Computed values

formula; theory; remark; upper bound on the rate constant as log10(k/s⁻¹), 300 °C, 100 Pa N2
gas-phase reaction AlHCl2 → AlCl2 + H; a collision-limit estimate on CCSD(T)//PBE0-D3(BJ) with Lindemann falloff; not checked against measurements; -19.3